Within r²SCAN, BaSrCa4Ru8Si8 (Amm2, No. 38) is found to have a net moment of 0.00 μB per atom.